crystal	case	functional	remark	In 3d core-level binding energy shift relative to the In average in the defect-free film [eV]
amorphous InGaZnO4	In atom (neighbours O at 2.09, 2.12, 2.14, 2.24, 2.28 and 2.60 Å; nearest metal Zn at 3.12 Å), defect-free, quenched sample 2	r2SCAN ΔSCF	not checked against measurements; a learned potential made the glass	-0.23